[DFT (PBE)] Cd2HfSiO6 [Cm]: ΔH_f = -2.09 eV/atom
[r²SCAN+rVV10] HfZrTiN3 [No. 44]: ΔH_f = -1.98 eV/atom
[BLYP] Fe2CoNi [No. 123] (remark: doubtful: it includes the strain energy of another functional's geometry): ΔH_f = 0.04 eV/atom
[DFT-LDA] SiGe2N4 [No. 11]: ΔH_f = -0.81 eV/atom
[SevenNet-0 (machine-learned potential)] perovskite magnesium metagermanate [No. 62]: ΔH_f = -2.07 eV/atom [experimental value: MgGeO3 (phase not stated): formation enthalpy = -1208.3 kJ/mol (298 K)]
[optB86b-vdW] WMoS2Te2 [Pm], sheet, 1 layer (remark: doubtful: it includes the strain energy of another functional's geometry): ΔH_f = -0.42 eV/atom
[MS2] 3R-tantalum disulfide (remark: doubtful: it includes the strain energy of another functional's geometry): ΔH_f = -1.11 eV/atom [experimental value: TaS2 (hexagonal): formation enthalpy = -354 kJ/mol (298 K)]
[DFT (PBE)] Ta2VC3 [No. 71]: ΔH_f = -0.57 eV/atom
[DFT-LDA] KZnBi [P4/nmm] (remark: doubtful: it includes the strain energy of another functional's geometry): ΔH_f = -0.29 eV/atom
[rev-vdW-DF2] Sn3PtSe8 [No. 164]: ΔH_f = -0.35 eV/atom
[DFT (PBE)] TiNbN2 [No. 187]: ΔH_f = -1.40 eV/atom
[PBEsol+D3(BJ)] 1T-SnSe2 [P-3m1] (remark: doubtful: it includes the strain energy of another functional's geometry): ΔH_f = -0.35 eV/atom [experimental value: formation enthalpy = -124.7 kJ/mol (298 K)]
[r2SCAN meta-GGA] Al7InP4As2Sb2 [Cm] (remark: doubtful: it includes the strain energy of another functional's geometry): ΔH_f = -0.50 eV/atom
[PW91] In2CO [P3m1] (remark: doubtful: it includes the strain energy of another functional's geometry): ΔH_f = -0.10 eV/atom
[RPBE] NaLi5MnCl8 [No. 71] (remark: doubtful: it includes the strain energy of another functional's geometry): ΔH_f = -1.63 eV/atom
[MACE-MPA-0 (machine-learned potential)] ordered YSc0.5Ga0.5N2 [No. 166]: ΔH_f = -1.30 eV/atom
[r2SCAN meta-GGA] ordered In0.4Ga0.4Al0.2As [No. 160] (remark: doubtful: it includes the strain energy of another functional's geometry): ΔH_f = -0.44 eV/atom
[MACE-MPA-0 (machine-learned potential)] thallium gallium telluride [No. 140]: ΔH_f = -0.40 eV/atom
[DFT (PBEsol)] Mg2Ir5CoB2 [No. 127]: ΔH_f = -0.35 eV/atom
[PET-MAD-S 1.6+D3(BJ) (machine-learned potential)] Sb2BiBrI2 [No. 4] (remark: doubtful: it relaxed to a cell whose proportions differ from the given one's by over 8%): ΔH_f = -0.33 eV/atom
[PET-OMAD-S (machine-learned potential)] ordered Sc0.5Al0.5N [No. 123]: ΔH_f = -1.57 eV/atom
[vdW-DF2] tungsten diphosphide [No. 12] (remark: doubtful: it includes the strain energy of another functional's geometry): ΔH_f = -0.02 eV/atom
[PBE+D3(BJ)] Sb2InGaSe4Te2 [Cm]: ΔH_f = -0.29 eV/atom
[PET-MAD-S 1.6 (machine-learned potential)] ordered GaP0.5As0.5 [No. 156]: ΔH_f = -0.46 eV/atom